PBE0-D3(BJ) gives the gas-phase reaction SeH2 → SeH + H a Se-H distance to the leaving ligand in the reactant of 1.464 Å, a total Wiberg-Mayer bond order to the leaving ligand of 0.99, a relaxed force constant of the bond that breaks of 351 N/m, a Bader charge on the leaving ligand in the reactant of -0.09 e and an electronic dissociation energy to unrelaxed fragments of 346 kJ/mol.